First-principles data

According to DFT-PBEsol, MgV₂Rh₃ [P4/mmm] has a bulk modulus K of 181 GPa.

According to DFT-PBEsol, AuAsS₂ [P-1] has a bulk modulus K of 24 GPa.

At the DFT-PBEsol level, BaIrRhB₂ [I-4m2] shows a bulk modulus K of 103 GPa.

At the SevenNet-0 (machine-learned potential) level, Rb3LaCl6 [R-3] shows a bulk modulus K of 16 GPa.

According to PET-OMAD-S (machine-learned potential), Ca₂AuAl₇ [P4mm] has a bulk modulus K of 64 GPa.

According to DFT-PBEsol, CdZn₂Se₂Te [P3m1] has a bulk modulus K of 53 GPa.

According to DFT-HSE06, MgTaIr₂ [Pmmm] has a bulk modulus K of 199 GPa.

At the DFT-PBEsol level, HfW₂N₃ [R32] shows a bulk modulus K of 359 GPa.

At the HSE12 level, YScB₄ [P6/mmm] shows a bulk modulus K of 187 GPa.

According to PET-OMat-S (machine-learned potential), W₂Ru₃PtNi₂ [Fmmm] has a bulk modulus K of 272 GPa.

According to PET-OMAD-S (machine-learned potential), ordered YSb₀.₂₅As₀.₇₅ [Pm-3m] has a bulk modulus K of 66 GPa.

According to DFT-PBEsol, Cr₂MoCo [Fm-3m] (remark: doubtful) has a bulk modulus K of 253 GPa.

According to DFT-HSE06, InSnSb₂ [R-3m] has a bulk modulus K of 58 GPa.

At the DFT-PBEsol level, Y3TiN4 [Cmmm] shows a bulk modulus K of 194 GPa.

According to DFT-PBEsol, NaAgCd4Ga2Se8 [Pm] has a bulk modulus K of 49 GPa.

At the DFT-PBEsol level, NiCuSn₄ [P4/mmm] shows a bulk modulus K of 84 GPa.

At the PET-OMAD-S (machine-learned potential) level, BaMgTe₂ [Pnma] shows a bulk modulus K of 30 GPa.

According to DFT-PBEsol, HfTaGe [Fmmm] has a bulk modulus K of 175 GPa.

According to DFT-HSE06, MgAg2SiSe4 [Pmn21] has a bulk modulus K of 48 GPa.

At the PET-OMAD-S (machine-learned potential) level, SnPb [P4/mmm] shows a bulk modulus K of 48 GPa.

According to MACE-MPA-0+D3(BJ) (machine-learned potential), Cd₂Hg₄Se₃S₃ [P1] has a bulk modulus K of 50 GPa.

At the DFT-PBEsol level, V2Pt3Zn [P4/mmm] shows a bulk modulus K of 240 GPa.

At the DFT-r2SCAN level, ordered YCuTe₁.₅S₀.₅ [Cm] shows a bulk modulus K of 58 GPa.

According to PET-OMAD-S (machine-learned potential), ordered Hf₀.₂₅Zr₀.₇₅Al [Cm] has a bulk modulus K of 104 GPa.